We ran r2SCAN on HSE06 geometries on F on O's site next to Hf on Al's site in alpha-Al2O3 (R-3c) (charge +1, spin 1/2, about C1 symmetry, nucleus: Al with 6 O at 1.81 to 1.99 Å, 3.55 Å from the atom with the most spin) (remark: the isotropic part lacks core polarization) and found that its ²⁷Al isotropic hyperfine coupling constant is 23.7 MHz and its ²⁷Al anisotropic hyperfine constant b (A∥ = a + 2b) is 1.38 MHz.